## Li3NbSe4 [P-43m, cubic]
hybrid DFT (HSE06) results
calculated least direct gap: 3.39 eV

## SnF3 [R-3]
hybrid DFT (HSE06) results
calculated least direct gap: 4.71 eV

## AsO5Sb [C2/c, monoclinic]
hybrid DFT (HSE06) results
calculated least direct gap: 4.09 eV

## AcMo2O8Rb [I-4m2, tetragonal]
hybrid DFT (HSE06) results
calculated least direct gap: 5.33 eV

## Cl4GaTl [I-42m, tetragonal]
hybrid DFT (HSE06) results
calculated least direct gap: 5.62 eV

## Cu3PS4 [I-42m, tetragonal]
hybrid DFT (HSE06) results
calculated least direct gap: 1.58 eV

## Be7Se2Te5 [P21, monoclinic]
hybrid DFT (HSE06) results
calculated least direct gap: 3.27 eV
density: 4.92 g/cm³
energy above competing phases: 23 meV/atom

## ThZrIr2Sb2 [Pmn21]
hybrid DFT (HSE06) results
calculated least direct gap: 1.62 eV

## GaTeI [Pmn21]
hybrid DFT (HSE06) results
calculated least direct gap: 2.39 eV

## As2Fe2NiTe4 [P21/c, monoclinic]
hybrid DFT (HSE06) results
calculated least direct gap: 0.74 eV

## monoclinic CNa2O3
hybrid DFT (HSE06) results
calculated least direct gap: 6.11 eV

## In2Ge2O7 [Fd-3m]
hybrid DFT (HSE06) results
calculated least direct gap: 3.12 eV
lab value: In2Ge2O7 (C2/m): band gap = 4.43 eV

## BeS4Zn3 [R3m, rhombohedral]
hybrid DFT (HSE06) results
calculated least direct gap: 3.88 eV

## spinel N4Sn3
hybrid DFT (HSE06) results
calculated least direct gap: 1.71 eV
lab value: band gap = 1.55 eV (γ, spinel)

## ZrNiSi [F-43m]
DFT (r2SCAN) results
calculated least direct gap: 1.19 eV

## CuGeI3 [P3m1, trigonal]
hybrid DFT (HSE06) results
calculated least direct gap: 1.49 eV